Simulation summary

rMS-RPBEl run on Zn2AgLa [R3m, rhombohedral] finished: N(E) within ~0.2 eV of EF = 0.838 states/eV per atom, mean Fermi velocity ⟨vF⟩ = 3.717 10⁵ m/s
vdW-DF3-opt1 run on Zn3AuPd2 [P4/mmm, tetragonal], biaxial ε∥ = +1.5%, (001) plane finished: N(E) within ~0.2 eV of EF = 0.311 states/eV per atom, strain energy = 1.375 meV per atom, direction-averaged in-plane stress σip (positive for tension) = 0.890 GPa
r2SCAN run on Ti5TaC3 [R3, rhombohedral] finished: N(E) within ~0.2 eV of EF = 0.888 states/eV per atom
PBEsol+U run on EuAg5 [F-43m] finished: N(E) within ~0.2 eV of EF = 0.479 states/eV per atom, DOS spin polarization near EF = 26.30 %, max. atomic spin moment ms = 6.755 Bohr magnetons
rev-vdW-DF2 run on CuNb2CS2 [P3m1, trigonal], biaxial ε∥ = -1.5%, (11-20) plane finished: N(E) within ~0.2 eV of EF = 0.270 states/eV per atom
r2SCAN run on In2SrH2 [P-3m1, trigonal] finished: N(E) within ~0.2 eV of EF = 0.045 states/eV per atom
r2SCAN run on AlAuTi [I4mm, tetragonal] finished: N(E) within ~0.2 eV of EF = 0.497 states/eV per atom, mean Fermi velocity ⟨vF⟩ = 4.387 10⁵ m/s, direction-averaged Drude plasma frequency = 4.244 eV, basal-plane Drude plasma energy ħω_p = 4.220 eV, bare c-axis plasma frequency ωp,c = 4.292 eV, ρ × λ (directional average) = 13.48 10⁻¹⁶ Ω m²
LDA run on AlPdBaSi2 [I-4m2, tetragonal], constrained to the CaPdAlSi2 lattice finished: N(E) within ~0.2 eV of EF = 0.231 states/eV per atom